Formula & Symmetry & Theory & Theoretical minimum vertical gap between the valence and conduction bands [eV] & Theoretical E$_g$ (with SOC) [eV] \\
\hline
monoclinic La$_2$GaN$_3$ & C2/c & DFT-HSE06 & 2.79 & 2.63 \\